DFT results

[PBE0@PBE] BaCaYBiO6 in F-43m, on the lattice of BaCaYNbO6: calculated smallest direct gap = 5.005 eV
[PBEsol] In3Al3N4As2 in P3m1: mean atomic volume = 16.7 Å3/atom
[GFN1-xTB (tight binding)] In3AlN4 in Pm, -1.5% biaxial strain in the (100) plane: mean atomic volume = 15.7 Å3/atom
[PBE] MgZnO2 in P3m1, +1.5% biaxial strain in the (0001) plane: mean atomic volume = 12.4 Å3/atom
[HSE06] ThZr2O6 in P-31m: calculated band gap = 5.76 eV
[PBE] Sc7InN8 in C2/m, +2.25% uniaxial strain along [010]: hole eff. mass (directional harmonic avg.) = 0.393 m₀, strain-induced change in total energy = 4.984 meV atom⁻¹, σ (uniaxial, tension positive) = 5.987 GPa
[PBEsol] InGaS2 in Pmn2_1, on the lattice of InGaSe2: average distance from each atom to its closest neighbor = 2.420 Å, avg. NN distance at the S site (3 neighbors) = 2.485 Å
[PBE] WMo3N4 in C2/m, +0.75% biaxial strain in the (001) plane: calculated band gap = 0.00 eV